Compound  Space group  Case  Method  Average DOS within approximately ±0.4 eV of the Fermi level [states/eV per atom]
TaVSi  Pnma  Ga substituting for Si, 1 in 8  GGA-PBEsol  0.425
Zr$_{2}$LaBaN$_{5}$  P4/mmm  -  GGA-PBEsol  0.577